Calculated properties

Cu3O (P-31m), at 12 GPa; r2SCAN meta-GGA; ΔV/V0: -6.184 %
rhombohedral ordered Zr₀.₂₅Ti₀.₇₅S₂ (R3̄m, #166), at 3 GPa; r2SCAN meta-GGA; ΔV/V0: -5.121 %
tetragonal Mg₂ZnO₃ (I4/mmm, #139), at 16 GPa; r2SCAN meta-GGA; ΔV/V0: -7.317 %
tetragonal AgCd₂AlTe₄ (I4̄2m, #121), at 6 GPa; r2SCAN meta-GGA; ΔV/V0: -10.19 %
Ti3MnFe2 (P4/mmm), at 4 GPa; r2SCAN meta-GGA; ΔV/V0: -2.168 %
tetragonal MgCu₂GeTe₄ (I4̄2m, #121), at 6 GPa; r2SCAN meta-GGA; ΔV/V0: -9.128 %
K2Mg2Si2O7 (P-31m), at 1.5 GPa; HSE06 hybrid DFT; ΔV/V0: -1.223 %
rhombohedral PtSe₂ (R3̄m, #166), at 0.5 GPa; r²SCAN+D3(BJ); ΔV/V0: -1.363 %
3R-WS2 (R3m), at 1.5 GPa; rev-vdW-DF2; ΔV/V0: -2.995 %
tetragonal Ti₂Pt₂NiCuAl₂ (P4̄m2, #115), at 5 GPa; DFT (PBEsol); ΔV/V0: -2.507 %
MgMoN2 (P63/mmc), at 12 GPa; r2SCAN meta-GGA; ΔV/V0: -4.044 %
rhombohedral ordered In₀.₆Al₀.₄As (R3m, #160), at 4 GPa; HSE06 hybrid DFT; ΔV/V0: -5.373 %
AgIn3As2S2 (P-4m2), at 1.5 GPa; HSE06 hybrid DFT; ΔV/V0: -2.481 %
rhombohedral RbYS₂ (R3̄m, #166), at 2 GPa; DFT (PBEsol); ΔV/V0: -3.846 %
tetragonal HfRu₂B₂ (I4/mmm, #139), at 12 GPa; r2SCAN meta-GGA; ΔV/V0: -4.162 %
rhombohedral Ca₂PtGaO₆ (R3̄, #148), at 12 GPa; r2SCAN meta-GGA; ΔV/V0: -5.780 %
tetragonal BeCdO₂ (I4̄2d, #122), at 6 GPa; r2SCAN meta-GGA; ΔV/V0: -3.829 %
tetragonal Mg₃BN₃ (P4/mmm, #123), at 16 GPa; r2SCAN meta-GGA; ΔV/V0: -9.778 %
In4GaP3Sb2 (R3m), at 8 GPa; r2SCAN meta-GGA; ΔV/V0: -10.53 %
ε-TaN (P6̄2m, #189), at 4 GPa; r2SCAN meta-GGA; ΔV/V0: -1.189 %
rhombohedral GaAlB₃N₅ (R3m, #160), at 5 GPa; HSE06 hybrid DFT; ΔV/V0: -1.707 %
cassiterite (SnO₂), at 15 GPa; DFT (PBEsol); ΔV/V0: -6.530 %
rhombohedral SbN₉ (R3̄, #148), at 2 GPa; r²SCAN+D3(BJ); ΔV/V0: -7.946 %
tetragonal CO₂ (P4₂/mnm, #136), at 4 GPa; HSE06+D3; ΔV/V0: -21.73 %